ScHfN₂ (R3̄m), (112̄0)-oriented surface, 9.5 Å thin film; rMS-RPBEl (remark: doubtful: it includes the strain energy of another functional's geometry); surface energy: 2.88 J/m²
SrMg2Rh (R3m), Ca substituting for Mg (site 1 of 2), 1 in 16; GGA-PBEsol; substitution energy: 0.18 eV
Be₃Cd₁₂AsSe₁₄ (I4̄); HSE12; calculated widest gap near the Fermi level: 1.203 eV; calculated gap between filled and empty levels: 0.465 eV; largest spin moment on one atom: 0.382 μB
Mg₅Pt₂₀Zn₁₃Sn₂ (P1), widely separated impurity pair; r²SCAN; density of states within about 0.4 eV of the Fermi level: 0.215 states/eV per atom
ScHfAg (Pnma), (100)-oriented surface, 9.5 Å thin film; r²SCAN; work function: 3.45 eV
Ta₁₀Nb₂Ru₃ (Cm); MACE-MPA-0 (machine-learned potential); transverse speed of sound in a polycrystal: 2.386 km/s; elastic Debye temperature: 309.8 K
Mg2Cd4SSe5 (Pm), Sb substituting for Se (site 1 of 5), 1 in 10; GGA-PBEsol; substitution energy: 2.78 eV
VCo₂NiSi₅ (Imm2), (100)-oriented surface, 7.5 Å thin film; LDA (remark: doubtful: it includes the strain energy of another functional's geometry); surface energy: 2.28 J/m²
La₂BiFeO₆ (R3); HSE; lattice constant a: 5.896 Å; lattice constant c: 15.05 Å
VMo (Fd3̄m), (110)-oriented surface, 8.6 Å thin film; r²SCAN; surface energy: 2.89 J/m²
CsYMnBr₆ (P312); r2SCAN+rVV10 (remark: doubtful); electron effective mass: 2.76 electron masses
CaLa₂In (P4/mmm), neutral calcium monovacancy, 32-atom supercell; r²SCAN; mean outward shift of the defect site's first shell of neighbours: -0.179 Å; largest shift of a host atom: 0.382 Å
Ta₃Nb₂Au (P4/mmm); HSE; density of states within about 0.4 eV of the Fermi level: 0.785 states/eV per atom
Ta₅WAl₂C₄ (P3̄m1), neutral tantalum monovacancy (site 3 of 3), 48-atom supercell, elemental reference states; r²SCAN; formation energy: 4.59 eV
Fe₆Ga₂Al (C2/m); r²SCAN; density of states within about 0.2 eV of the Fermi level: 0.348 states/eV per atom; spin polarisation near the Fermi level: -16.75 %; largest spin moment on one atom: 2.726 μB
VWCr₂ (Fm3̄m), (110)-oriented surface, 4.2 Å thin film; r²SCAN; work function: 4.66 eV